Calculated properties

KNaSr2Cl6 (space group R3), +2.25% uniaxial strain along [11-20], other dimensions held by HSE06 → theoretical band gap 6.57 eV
MnPdNiGa (space group I4̄m2) by LDA → theoretical band gap 0.00 eV
NbMoW₅ (space group Cm) by TPSS → density of states within about 0.2 eV of the Fermi level 0.413 states/eV per atom
LaMnPdSb2 (space group P4/nmm) by SevenNet-0 (machine-learned potential) (remark: without LO-TO splitting) → highest zone-center phonon 218 cm⁻¹